Calculated properties

* NiGeTeO₆ [R3]: r²SCAN bulk modulus B 164 GPa